Calculated properties

G0W0@ωB97X-D3(BJ)//ωB97X-D3(BJ) gives gaseous GeCl3(NH2) (name: aminotrichlorogermane) a binding energy of occupied level 7, counted from the highest, with levels of like energy grouped of 15.1 eV, a binding energy of occupied level 8, counted from the highest, with levels of like energy grouped of 17.7 eV and a binding energy of occupied level 9, counted from the highest, with levels of like energy grouped of 18.6 eV.
ωB97M-V/C-PCM//B3LYP-D4 with no outer waters gives complex formation in water (C6H6O2 + [Sn(OH)6]²⁻ → [Sn(C6H4O2)(OH)4]²⁻ + 2 H2O) (ligand, in any protonation state: catecholate) (remark: not checked against measurements, and ωB97M-V/SMD's mean absolute error on binding constants is 9.3 log units) a decimal logarithm of the equilibrium constant K at 25 °C of 13.3.